{"formula": "CrIn2Se2S2", "sg": "Imma", "xc": "DFT (PBEsol)", "formation energy per atom [eV/atom]": -0.52}
{"formula": "CsRbInBiI6", "sg": "R3", "xc": "r2SCAN meta-GGA", "formation energy per atom [eV/atom]": -1.19}